Computed values

[r²SCAN] Mg7Tl5 (Cmmm), (010) surface: work function = 3.87 eV